DFT results

trigonal Se1 Te1 Zn2 [P3m1] was studied in DFT (LDA), where its elastic modulus C13 equals 35.70 GPa, its elastic modulus C33 equals 122.3 GPa and its elastic modulus C44 equals 22.07 GPa. trigonal Al1 Ga1 In1 P3 [P3m1] was studied in DFT-PBE, where its elastic modulus C13 equals 36.25 GPa, its elastic modulus C33 equals 147.7 GPa and its elastic modulus C44 equals 36.36 GPa. rhombohedral In1 N2 Sc1 [R-3m] was studied in DFT-PBEsol, where its elastic modulus C13 equals 106.5 GPa, its elastic modulus C33 equals 363.9 GPa and its elastic modulus C44 equals 88.43 GPa. Within DFT-PBE, rhombohedral Hg2 S1 Se2 Te1 Zn2 [R3m] (remark: doubtful) is found to have an elastic modulus C13 of 30.25 GPa, an elastic modulus C33 of 86.46 GPa and an elastic modulus C44 of 16.25 GPa. tetragonal Al2 Co1 [I4/mmm] was studied in DFT-PBE, where its elastic modulus C13 equals 110.5 GPa, its elastic modulus C33 equals 202.2 GPa, its elastic modulus C44 equals 138.9 GPa and its Poisson's ratio (Voigt–Reuss–Hill average) equals 0.307. Within DFT-PBE, rhombohedral Bi1 Li2 Nb1 O6 [R-3] is found to have an elastic modulus C13 of 83.97 GPa, an elastic modulus C33 of 191.0 GPa, an elastic modulus C44 of 86.12 GPa, a Poisson's ratio (Voigt–Reuss–Hill average) of 0.241, a vL (polycrystal) of 6.069 km s⁻¹ and a speed of sound (shear waves, polycrystal) of 3.545 km s⁻¹. Within DFT-PBEsol, trigonal Cu4 Ga3 In1 O8 [P-3m1] is found to have an elastic modulus C13 of 110.9 GPa, an elastic modulus C33 of 456.8 GPa and an elastic modulus C44 of 26.61 GPa. rhombohedral Cu1 Se2 Zn1 [R3m] was studied in DFT-PBE, where its elastic modulus C13 equals 39.44 GPa, its elastic modulus C33 equals 90.05 GPa, its elastic modulus C44 equals 12.96 GPa, its Poisson's ratio (Voigt–Reuss–Hill average) equals 0.364, its vL (polycrystal) equals 3.861 km s⁻¹ and its speed of sound (shear waves, polycrystal) equals 1.783 km s⁻¹.